Calculated properties

compound, space group, method, result
zirconium trihydride (ZrH3), "R-3c, no. 167", "the learned potential PET-MAD, at its own relaxed structure and not DFT's", "volume, as a learned potential alone relaxes it 7.84 Å³ per atom; formation energy, as a learned potential alone relaxes it -0.375 eV per atom; energy above rivals, as a learned potential alone relaxes it 164 meV per atom"
Fe4Ti3O12, P1, "a learned potential, which relaxed it where DFT didn't", "volume, as a learned potential alone relaxes it 10.51 Å³ per atom; formation energy, as a learned potential alone relaxes it -2.397 eV per atom"
SrMn2O4, "P21/m, no. 11", "a learned potential, which relaxed it where DFT didn't", "volume, as a learned potential alone relaxes it 11.40 Å³ per atom; formation energy, as a learned potential alone relaxes it -2.383 eV per atom; energy above rivals, as a learned potential alone relaxes it 53 meV per atom"
PtGaTe3, "R-3, no. 148", "a learned potential, which relaxed it where DFT didn't", "volume, as a learned potential alone relaxes it 26.37 Å³ per atom; formation energy, as a learned potential alone relaxes it -0.315 eV per atom; energy above rivals, as a learned potential alone relaxes it 121 meV per atom"